LDA predicts that a superlattice of alternating rutile TiO2 and ZrO2 layers in the (100) orientation (3 and 3 cation planes in turn, stress-free, space group P2, the ideal rutile cell's axes) (remark: not checked against measurements; undoped rutile TiO2 comes out much too soft) has a mean polar off-centring of titanium along the a axis of 0.000 Å, an average polar displacement of Ti along b of 0.000 Å and an average polar displacement of Ti along c of 0.210 Å.
rev-vdW-DF2 predicts that an adlayer of atomic Br on Si/Ti-terminated C54-TiSi2(131) (axes a < b < c) (1.11 nm² cell) has a work function for an areal density of 8.1 adsorbates per nm² of 5.34 eV, a mean Bader partial charge summed over each adsorbate, at 8.1 adsorbates per square nanometer of -0.52 e, a work function for an areal density of 9.0 adsorbates per nm² of 5.41 eV and a mean Bader partial charge summed over each adsorbate, at 9.0 adsorbates per square nanometer of -0.50 e.
r²SCAN gives a Ga atom (bonded to 4 O at 1.83 to 1.86 Å) (the lower in coupling of 2 such) in amorphous-phase InGaZnO4 (defect-free, quenched sample 8) (remark: such values missed their lab check; a learned potential made the glass) a ⁷¹Ga NMR quadrupolar coupling parameter C_Q of 11.8 MHz and a η (EFG) of 0.30.
HSE06 on r2SCAN+rVV10 geometries predicts that GaN in the NaCl (B1) structure containing 4.17% zinc and 4.17% titanium on the metal sites (stress-free, one quasi-random Ga44Zn2Ti2N48 cell) (remark: this method missed its lab check) has a computed band-gap energy (counting any defect levels) of 1.97 eV.